La3ZnCd2Ga9 (F222)
functional: MACE-MPA-0 (machine-learned potential)
atomic volume: 21.3 Å^3/atom

NbYN2 (P63/mmc)
functional: HSE
remark: doubtful: it includes the strain energy of another functional's geometry
formation energy per atom: -1.56 eV per atom

TiCu2Al (Fm-3m), Hg substituting for Al, 1 in 8
functional: r2SCAN-L
remark: doubtful: it includes the strain energy of another functional's geometry
substitution energy E_sub: 1.30 eV

ZnCu2AgSc4 (R-3m)
functional: vdW-DF3-opt1
DOS within ~0.4 eV of E_F: 0.914 states/eV per atom

MgCa2BaSe4 (Cmcm), Se-site Br (next to 4 Ca), substituted fraction x = 1/16
functional: AM05
remark: doubtful: it includes the strain energy of another functional's geometry
substitution energy E_sub: 0.48 eV

GaPd6CaSr (Cm)
functional: BEEF-vdW
DOS within ~0.4 eV of E_F: 0.363 states/eV per atom
mixing energy relative to Ca2Pd6Ga and Sr2Pd6Ga in the C2/m structure: 3.150 meV atom⁻¹

Cd3Mg3S5Se (Pm), Mg-site Ag (site 3 of 3), substituted fraction x = 1/6
functional: GGA-PBEsol
computed largest energy gap near the Fermi level: 1.481 eV
computed energy gap between occupied and unoccupied states: 0.000 eV

IrMo3 (Pm-3n), Mo-site La, substituted fraction x = 1/24
functional: r²SCAN
substitution energy E_sub: 2.94 eV